Relaxed structures from a DFT study of NbF5 adsorbed on Si-terminated NbSi2(10-12) precovered with 3.3 N(CH3)2 per nm²

They can include metastable forms and reference structures, such as a clean host or a free molecule. Learned potentials proposed many of the starting structures, and made any amorphous part.

A slab (C10F5H30N5Nb28Si60), relaxed in rev-vdW-DF2 with the first 45 atoms held:
138
Lattice="14.3393 0 0 -4.658 10.7008 0 0 0 27.5" pbc="T T F"
Si 10.837 1.617 6
Si 6.56 2.243 6.037
Si -0.275 5.184 6
Si 9.787 5.81 6.037
Si 2.952 8.751 6
Si -1.325 9.377 6.037
Si 13.782 0.504 6.487
Si 2.67 4.071 6.487
Si 5.897 7.638 6.487
Nb 8.364 0.541 6.881
Si 4.105 1.081 6.863
Nb 11.592 4.108 6.881
Si 7.332 4.648 6.863
Nb 0.479 7.674 6.881
Si 10.559 8.215 6.863
Nb 0.284 2.986 7.313
Nb 3.511 6.553 7.313
Nb 6.738 10.12 7.313
Nb 1.702 0.082 7.744
Nb 4.929 3.648 7.744
Nb 8.156 7.215 7.744
Si 9.119 3.031 7.763
Si -1.993 6.598 7.763
Si 1.234 10.165 7.763
Si 12.238 1.901 8.138
Si 1.126 5.468 8.138
Si 4.353 9.035 8.138
Si 6.803 2.023 8.588
Si 2.526 2.649 8.626
Si 10.03 5.59 8.588
Si 5.754 6.216 8.626
Si -1.082 9.157 8.588
Si 8.981 9.783 8.626
Si 9.748 0.911 9.076
Si -1.364 4.478 9.076
Si 1.863 8.045 9.076
Nb 4.331 0.947 9.47
Si 0.071 1.487 9.451
Nb 7.558 4.514 9.47
Si 3.298 5.054 9.451
Nb 10.785 8.081 9.47
Si 6.526 8.621 9.451
Nb 10.59 3.393 9.901
Nb -0.523 6.96 9.901
Nb 2.704 10.526 9.901
Nb 12.009 0.503 10.301
Si 5.08 3.419 10.301
Nb 0.892 4.06 10.299
Si 8.323 7.011 10.31
Nb 4.118 7.63 10.296
Si -2.798 10.558 10.308
Si 8.226 2.284 10.715
Si 11.444 5.853 10.721
Si 0.33 9.422 10.72
Si 1.72 6.61 11.141
Si 4.935 10.169 11.129
Si 2.719 2.441 11.232
Si 12.837 3.057 11.189
Si 9.183 9.579 11.22
Si 5.925 6.028 11.297
Si 5.702 1.323 11.733
Si -2.182 8.47 11.734
Si 8.968 4.884 11.76
Nb 0.323 1.368 12.008
Nb 3.543 4.941 12.024
Nb 6.779 8.54 11.985
Si 10.388 1.903 12.175
Si -0.708 5.468 12.184
Si 2.529 9.029 12.197
Nb 3.329 0.223 12.398
Nb 6.56 3.767 12.361
Nb 9.797 7.358 12.382
Si 12.255 0.411 12.896
Nb 7.952 0.835 12.892
Si 1.095 3.864 12.911
Nb 11.225 4.363 12.893
Si 4.382 7.476 12.919
Nb 0.066 7.97 12.899
Si 4.137 2.665 13.187
Si -3.779 9.784 13.198
Si 7.368 6.307 13.282
Si 1.899 6.297 13.53
Si 5.251 9.995 13.521
Si 8.816 3.22 13.607
Si -2.302 6.766 13.588
Si 0.929 10.334 13.597
Si 13.154 2.693 13.814
N 6.718 0.314 14.876
N 9.992 3.852 14.878
N -1.198 7.501 14.866
N 6.92 6.34 14.973
H 5.786 2.201 15.15
H 6.145 4.386 15.054
H -2.045 9.444 15.091
H 10.631 1.833 15.169
H -0.439 5.546 15.195
H 9.363 5.864 15.179
H 2.882 9.064 15.157
H 7.739 8.257 15.279
H 12.982 0.192 15.351
N -0.584 2.149 15.415
H 0.722 3.788 15.636
C 6.139 5.32 15.639
C 6.276 1.421 15.743
C -1.643 8.63 15.707
C 2.626 9.954 15.747
C 10.445 2.745 15.754
C 9.7 5.001 15.758
H 5.078 5.625 15.758
C -0.664 6.454 15.767
C 7.08 7.535 15.784
H 6.106 8.034 15.975
C 13.409 0.925 16.055
C 0.242 3.009 16.248
H 0.261 6.814 16.249
H 3.536 10.33 16.24
H 7.151 1.859 16.253
H 11.372 3.047 16.264
H 10.625 5.274 16.296
H -0.778 9.02 16.271
H -2.421 8.305 16.422
H 5.562 1.058 16.507
H 9.68 2.522 16.52
H 8.93 4.737 16.506
H 1.889 9.667 16.521
H -0.067 0.472 16.573
H 6.548 5.103 16.646
H -1.405 6.207 16.55
H 1.042 2.415 16.725
H 12.606 1.093 16.84
H 7.525 7.281 16.763
H -0.337 3.504 17.053
F 5.854 10.459 17.533
F 8.161 9.436 18.144
Nb 11.81 0.167 18.848
F 11.12 1.925 18.821
F 13.452 0.936 19.352
F 6.449 10.159 20.407

A slab (C10F5H30N5Nb28Si60, net moment 0.2 μB), relaxed in rev-vdW-DF2 with the first 45 atoms held:
138
Lattice="14.3393 0 0 -4.658 10.7008 0 0 0 27.5" pbc="T T F"
Si 10.837 1.617 6
Si 6.56 2.243 6.037
Si -0.275 5.184 6
Si 9.787 5.81 6.037
Si 2.952 8.751 6
Si -1.325 9.377 6.037
Si 13.782 0.504 6.487
Si 2.67 4.071 6.487
Si 5.897 7.638 6.487
Nb 8.364 0.541 6.881
Si 4.105 1.081 6.863
Nb 11.592 4.108 6.881
Si 7.332 4.648 6.863
Nb 0.479 7.674 6.881
Si 10.559 8.215 6.863
Nb 0.284 2.986 7.313
Nb 3.511 6.553 7.313
Nb 6.738 10.12 7.313
Nb 1.702 0.082 7.744
Nb 4.929 3.648 7.744
Nb 8.156 7.215 7.744
Si 9.119 3.031 7.763
Si -1.993 6.598 7.763
Si 1.234 10.165 7.763
Si 12.238 1.901 8.138
Si 1.126 5.468 8.138
Si 4.353 9.035 8.138
Si 6.803 2.023 8.588
Si 2.526 2.649 8.626
Si 10.03 5.59 8.588
Si 5.753 6.216 8.626
Si -1.082 9.157 8.588
Si 8.981 9.783 8.626
Si 9.748 0.911 9.076
Si -1.364 4.478 9.076
Si 1.863 8.045 9.076
Nb 4.331 0.947 9.47
Si 0.071 1.487 9.451
Nb 7.558 4.514 9.47
Si 3.298 5.054 9.451
Nb 10.785 8.081 9.47
Si 6.525 8.621 9.451
Nb 10.589 3.393 9.901
Nb -0.523 6.96 9.901
Nb 2.704 10.526 9.901
Nb 12.004 0.505 10.301
Si 5.079 3.419 10.3
Nb 0.89 4.064 10.308
Si 8.323 7.012 10.312
Nb 4.117 7.631 10.298
Si -2.801 10.558 10.308
Si 8.227 2.286 10.716
Si 11.446 5.851 10.73
Si 0.332 9.424 10.715
Si 1.721 6.614 11.143
Si 4.936 10.181 11.136
Si 2.716 2.445 11.228
Si 12.835 3.063 11.205
Si 9.177 9.579 11.212
Si 5.932 6.033 11.294
Si 5.707 1.328 11.728
Si -2.17 8.464 11.725
Si 8.977 4.889 11.758
Nb 0.319 1.375 12.008
Nb 3.553 4.948 12.016
Nb 6.78 8.543 11.983
Si 10.397 1.891 12.186
Si -0.698 5.455 12.204
Si 2.532 9.027 12.191
Nb 3.33 0.228 12.39
Nb 6.557 3.773 12.357
Nb 9.803 7.362 12.382
Si 12.236 0.32 12.892
Nb 7.95 0.835 12.892
Si 1.119 3.815 12.947
Nb 11.224 4.355 12.913
Si 4.368 7.435 12.924
Nb 0.074 7.974 12.888
Si 4.135 2.672 13.179
Si -3.761 9.786 13.162
Si 7.373 6.316 13.284
Si 1.825 6.206 13.521
Si 5.138 9.866 13.523
Si 8.801 3.231 13.59
Si -2.291 6.77 13.6
Si 0.929 10.337 13.584
Si 12.972 2.525 13.835
N 6.699 0.316 14.876
N 9.938 3.835 14.902
N -1.192 7.568 14.853
N 6.911 6.358 14.972
H -2.09 9.496 15.03
H 5.767 2.208 15.13
H 6.163 4.395 15.058
H 10.478 1.79 15.229
H 9.389 5.875 15.167
H 2.828 9.055 15.182
H 13.529 0.005 15.269
H -0.301 5.684 15.255
H 7.714 8.281 15.271
N 13.421 2.102 15.481
C 6.121 5.337 15.631
C 6.239 1.424 15.734
H 5.055 5.627 15.716
C -1.664 8.709 15.663
C 10.27 2.703 15.803
C 9.668 5.003 15.763
C -0.606 6.588 15.791
C 7.056 7.559 15.777
C 2.582 9.955 15.761
C 13.849 0.801 15.956
H 6.076 8.049 15.959
H 0.613 0.738 16.061
H -1.129 4.077 16.152
H -0.808 9.136 16.213
H 7.102 1.861 16.266
H 10.586 5.241 16.328
H 0.28 7.037 16.268
H 3.498 10.319 16.255
H 11.155 2.954 16.403
C -0.585 3.162 16.415
H 0.501 3.392 16.415
H -2.429 8.381 16.391
H 5.506 1.064 16.48
H 9.423 2.507 16.487
H 8.862 4.781 16.487
H 1.841 9.689 16.536
H -1.334 6.323 16.581
H 6.503 5.142 16.652
H 7.489 7.31 16.765
H 13.402 0.598 16.948
F 2.638 5.142 16.885
H -0.865 2.879 17.446
F 4.11 7.034 18.012
Nb 2.487 6.137 18.458
F 1.609 7.787 18.457
F 0.823 5.277 18.805
F 3.227 5.472 20.027

A slab (C10H30N5Nb27Si60), relaxed in rev-vdW-DF2 with the first 45 atoms held:
132
Lattice="14.3393 0 0 -4.658 10.7008 0 0 0 27.5" pbc="T T F"
Si 10.837 1.617 6
Si 6.56 2.243 6.037
Si -0.275 5.184 6
Si 9.787 5.81 6.037
Si 2.952 8.751 6
Si -1.325 9.377 6.037
Si 13.782 0.504 6.487
Si 2.67 4.071 6.487
Si 5.897 7.638 6.487
Nb 8.364 0.541 6.881
Si 4.105 1.081 6.863
Nb 11.592 4.108 6.881
Si 7.332 4.648 6.863
Nb 0.479 7.674 6.881
Si 10.559 8.215 6.863
Nb 0.284 2.986 7.313
Nb 3.511 6.553 7.313
Nb 6.738 10.12 7.313
Nb 1.702 0.082 7.744
Nb 4.929 3.648 7.744
Nb 8.156 7.215 7.744
Si 9.119 3.031 7.763
Si -1.993 6.598 7.763
Si 1.234 10.165 7.763
Si 12.238 1.901 8.138
Si 1.126 5.468 8.138
Si 4.353 9.035 8.138
Si 6.803 2.023 8.588
Si 2.526 2.649 8.626
Si 10.03 5.59 8.588
Si 5.753 6.216 8.626
Si -1.082 9.157 8.588
Si 8.981 9.783 8.626
Si 9.748 0.911 9.076
Si -1.364 4.478 9.076
Si 1.863 8.045 9.076
Nb 4.331 0.947 9.47
Si 0.071 1.487 9.451
Nb 7.558 4.514 9.47
Si 3.298 5.054 9.451
Nb 10.785 8.081 9.47
Si 6.525 8.621 9.451
Nb 10.589 3.393 9.901
Nb -0.523 6.96 9.901
Nb 2.704 10.526 9.901
Nb 12.009 0.508 10.306
Si 5.076 3.425 10.311
Nb 0.895 4.067 10.295
Si 8.311 6.987 10.314
Nb 4.121 7.629 10.291
Si -2.806 10.554 10.315
Si 8.216 2.291 10.715
Si 11.446 5.852 10.732
Si 0.331 9.42 10.72
Si 4.941 10.166 11.127
Si 2.703 2.433 11.229
Si 12.829 3.07 11.202
Si 5.946 6.006 11.218
Si 1.727 6.621 11.189
Si 9.155 9.566 11.226
Si 5.693 1.328 11.729
Si 8.947 4.899 11.739
Si -2.161 8.446 11.741
Nb 0.297 1.38 12.019
Nb 3.545 4.936 12.002
Nb 6.756 8.504 12.023
Si 10.42 1.899 12.204
Si -0.72 5.462 12.202
Si 2.51 9.043 12.18
Nb 3.327 0.214 12.397
Nb 6.545 3.792 12.396
Nb 9.785 7.35 12.408
Si 12.298 0.419 12.932
Nb 7.938 0.843 12.887
Si 1.189 3.991 12.883
Nb 11.218 4.382 12.914
Si 4.364 7.522 12.884
Nb 0.108 7.944 12.88
Si 4.105 2.666 13.188
Si 7.345 6.232 13.185
Si -3.758 9.791 13.16
Si 5.318 10.115 13.515
Si 8.804 3.221 13.553
Si -2.287 6.776 13.624
Si 0.924 10.316 13.595
Si 2.261 6.55 13.846
Si -0.969 3.054 13.866
N 6.699 0.351 14.864
N 9.872 3.839 14.897
N -1.156 7.538 14.866
H 1.278 1.6 14.955
H -2.014 9.48 15.039
H 5.795 2.263 15.108
H 9.105 5.81 15.126
H 10.725 1.908 15.225
H 2.898 9.127 15.163
H -0.365 5.612 15.251
N -0.418 2.726 15.512
N 2.796 6.038 15.466
H 1.378 4.476 15.634
H 4.434 7.378 15.594
C 6.221 1.456 15.716
C 9.428 4.962 15.743
C -1.596 8.69 15.674
C 2.615 10.011 15.748
C 0.622 1.76 15.823
C 10.204 2.697 15.784
C -0.59 6.539 15.793
H 4.858 5.664 15.861
H 3.057 3.994 15.967
C 4.076 6.435 16.031
H 0.199 0.774 16.107
C 2.318 4.818 16.086
H 9.287 2.272 16.233
H 0.341 6.928 16.238
H -0.727 9.105 16.213
H 3.514 10.408 16.249
H 7.068 1.867 16.291
H 5.45 1.099 16.427
H 12.567 4.03 16.441
H 8.589 4.66 16.399
H 10.27 5.298 16.375
H -2.362 8.382 16.412
H 1.878 9.707 16.516
H 10.845 3.044 16.602
H -1.311 6.314 16.602
H 1.242 2.122 16.664
C -1.028 3.271 16.707
H 3.977 6.585 17.123
H 2.151 4.966 17.171
H 12.824 2.487 17.321
H -0.26 3.752 17.344
